[r2SCAN meta-GGA] Ti at the Σ13 symmetric tilt grain boundary of fcc Cu with boundary plane (320) and tilt axis [001], solute swapped for a Cu atom 2.7 Å from the plane of the boundary, one per 0.69 nm² of boundary area (remark: this method missed its lab check): segregation energy relative to a substitutional site in bulk Cu (negative = favorable segregation) = -0.10 eV